Computed values

## ferroelectric orthorhombic hafnium oxide, C$_{O}$–F$_{O}$, charge 0, spin 1/2, on the O site with 3 Hf at a mean 2.10 Å and the O site with 4 Hf at a mean 2.18 Å, about C1 symmetry, nucleus: Hf with 6 O at 2.07 to 2.30 Å and 1 C at 2.23 Å, 2.23 Å from the atom with the most spin
r²SCAN on HSE06 geometries results
remark: this charge is never the stable one; the electron may be partly the host's own; the isotropic part lacks core polarization
A$_{iso}$(¹⁷⁷Hf): 85.8 MHz
axial part (A∥ − A$_{iso}$)/2 of the ¹⁷⁷Hf hyperfine tensor: 13.1 MHz